Calculated properties

Formula & Symmetry & Case & Theory & Remark & Result \\
\hline
Zn$_{2}$Pt$_{2}$SnO$_{8}$ & Cmc2$_{1}$ & - & r2SCAN & - & phonon thermal conductivity κ$_{ph}$ in the direction where it is highest, from the Boltzmann equation with r2SCAN at 300 K 14.86 W/m-K \\
Pd$_{2}$Te$_{3}$ & R$\bar{3}$m & - & r2SCAN+rVV10 & - & magnetic moment per atom 0.00 Bohr magnetons per atom \\
BaPbSe$_{2}$ & I4$_{1}$/amd & - & r2SCAN+rVV10 & - & magnetic moment per atom 0.00 Bohr magnetons per atom \\
CdSiN2 & I-42d & - & r2SCAN+rVV10 & - & magnetic moment per atom 0.00 Bohr magnetons per atom \\
OsBeGe & P3112 & (11-21) surface & r2SCAN & - & surface energy 1.97 J/m2 \\
BeSiN2 & Pmc21 & temperature: 300, grain: 20 & r2SCAN & - & phonon thermal conductivity κ$_{ph}$ in the direction where it is highest, from the Boltzmann equation with r2SCAN at 300 K 275.46 W/m-K; average LTC at 300 K excluding isotope scattering, from r2SCAN Boltzmann transport calculations 206.72 W/m-K; Γ$_{4ph}$/Γ$_{total}$ of heat-carrying phonons at 300 K (r2SCAN, BTE) 2.3 %; phonon mean free path at which the normalized cumulative κ$_{L}$ reaches 0.5 (BTE with r2SCAN, T = 300 K) 171.1 nm; lattice thermal conductivity κ$_{a}$ at 300 K from r2SCAN BTE calculations 275.46 W/m-K; b-axis κ$_{l}$ at T = 300 K obtained by solving the BTE with the r²SCAN functional 141.76 W/m-K \\
Ga3SiCN3 & Pm & - & r2SCAN & - & E$_{f}$ -0.59 eV per atom \\
MgMo$_{2}$N$_{4}$H$_{2}$ & P$\bar{3}$m1 & - & r2SCAN+rVV10 & - & E$_{f}$ -0.82 eV per atom \\
PdO2 & Pnnm & - & HSE06 & - & calculated direct band gap 1.91 eV \\
CuSc$_{3}$Zr$_{4}$N$_{8}$ & R$\bar{3}$m & - & r2SCAN & - & magnetic moment per atom 0.00 Bohr magnetons per atom \\
Zn$_{4}$Si$_{8}$O$_{17}$(BO$_{3}$)$_{2}$ & C2 & - & r2SCAN & - & density ρ 2.74 g/cm³; cohesive energy of the solid 5.91 eV per atom \\
Li$_{3}$MgHf$_{12}$N$_{16}$ & Amm2 & - & r2SCAN & - & density ρ 11.23 g/cm³; formation energy ΔE$_{cp}$ relative to the most competing phases 1 meV atom⁻¹; cohesive energy of the solid 6.81 eV per atom; electronic density of states at the Fermi level N(E$_{F}$) 0.12 per eV per atom \\
CuNOF$_{4}$ & P$\bar{1}$ & - & HSE06 & - & calculated direct band gap 3.55 eV \\
Zr$_{4}$Ni$_{4}$GaGe$_{2}$As & I$\bar{4}$2m & - & r2SCAN & - & V/N 16.8 Å³ per atom \\
KAl$_{2}$GeAs(0001) surface & P6$_{3}$mc & - & r2SCAN+rVV10 & may be polar & surface energy 0.57 J/m2 \\
RbCuTeS3 & P213 & - & r2SCAN+rVV10 & - & bulk elastic modulus 15 GPa \\